Calculated properties

compound; symmetry; functional; remark; result
ordered Ba2Ge0.5Si0.5S4; Pmc2_1, No. 26; r2SCAN+rVV10 shifted to the HSE06 gap; -; "long-wavelength limit of the optical refractive index n∞ 2.22; electronic contribution to the dielectric constant 4.95; index of refraction at 589 nm 2.31; static electronic birefringence 0.056; optical birefringence at 589 nm 0.061; constringence 19"
K2AgVCl6; C2/m, No. 12; r2SCAN+U+rVV10; -; "mean atoms-in-molecules (AIM) charge on K 0.88 e; mean atoms-in-molecules (AIM) charge on Ag 0.59 e; mean atoms-in-molecules (AIM) charge on V 1.77 e; mean atoms-in-molecules (AIM) charge on Cl -0.69 e"
ZrZn; Pnma; r2SCAN meta-GGA; -; "Zn quadrupolar coupling constant CQ (absolute value) 13.0 MHz; highest Zn NQR frequency 3.86 MHz"
Ba4RhCuZn2; P-6m2, No. 187; r2SCAN+rVV10; -; "intraband plasma frequency 2.24 eV; Fermi velocity vF (rms) 3.53 ×10⁵ m/s; interconnect figure of merit ρλ 39.0 ×10⁻¹⁶ Ω m²; minimum plasma frequency 2.20 eV; ħω_p (max) 2.31 eV; best-axis ρλ 36.6 ×10⁻¹⁶ Ω m²"
C15H15NO2; P-1, No. 2; r2SCAN + SOC; -; "valence-band spin splitting 0.00 meV; valence-band spin-splitting strength αv 0.00 eV Å; conduction-electron spin splitting 0.00 meV; SOC-induced spin-splitting parameter α (conduction band) 0.00 eV Å"
TaCo2Zn; Fm-3m, No. 225; r2SCAN meta-GGA; metallic, and in good metals electrons carry most of the heat; "B/G ratio 1.81; longitudinal sound velocity 5.35 km s⁻¹; transverse speed of sound 3.02 km s⁻¹; mean acoustic wave velocity 3.36 km s⁻¹; θ_Debye 427 K; minimum lattice thermal conductivity 1.2 W/m·K"
Sr2Zn6Si3; P-62m, No. 189; r2SCAN meta-GGA; -; "average Bader volume of Sr 18.3 Å^3; average Bader volume of Zn 17.2 Å^3; average Bader volume of Si 23.6 Å^3"
Sr2MgAl2; Immm, No. 71; r2SCAN meta-GGA; -; "unscreened free-electron (Drude) plasma energy 3.89 eV; minimum Drude plasma frequency over polarization directions 2.32 eV; ħω of the lowest plasmon 10.17 eV; plasmonic figure of merit −ε′/ε″ at 633 nm 0.70; percentage of solar radiation absorbed by an opaque slab 37 %; luminous transmittance T_lum for a 10 nm thin film 42 %"